{"compound": "zincblende AlN with 8.33% Sb cation substitution", "system": "unstressed, disorder represented by a single Al₄₄Sb₄N₄₈ quasirandom cell", "method": "r2SCAN meta-GGA", "remark": "not checked against measurements", "energy relative to the wurtzite phase [meV per formula unit]": 33.7}
{"compound": "NaCl-type ZnS with Mg substituting 41.7% of the cations", "system": "unstressed, disorder represented by a single Zn₂₈Mg₂₀S₄₈ quasirandom cell", "method": "HSE06 on r2SCAN+rVV10 geometries", "remark": "the same calculation in r2SCAN+rVV10 missed its lab check", "energy relative to the wurtzite phase [meV per formula unit]": 353.4}